crystal	case	functional	remark	result
β-Si3N4(0001) with 6.0 NH2 and 6.0 NH per nm²	band of the Si-N stretch of NH2 bonded to Si (mixed with the motion of the slab's own bonds; 4 modes per cell) at the reacting site before the step N-H* + Hf(MeCp)2Me(OMe) → N-Hf(MeCp)2(OMe)* + CH4, 1.5 nm² cell	rev-vdW-DF2	-	mean internuclear distance r of the bonds taking part in the stretch 1.741 Å
(101) α-cristobalite SiO2 bearing 4.9 NH2 groups per nm²	etch step (*O)SiF3 + Cl2(g) → *OCl + SiClF3(g) (Cl2 breaking the last Si-O back bond; once the site has reacted with 2 HF), 1.63 nm² cell	HSE06-D3(BJ)//r2SCAN+rVV10 with a ωB97M-V cluster correction	r2SCAN+rVV10 missed its lab check on barriers; a lower path may exist; the surface is metastable, as it has a lower form	E_a (from the adsorbed state) 3.72 eV; ΔE‡ measured from the separated reactants 3.31 eV; transition-state energy relative to the adsorbed products 2.07 eV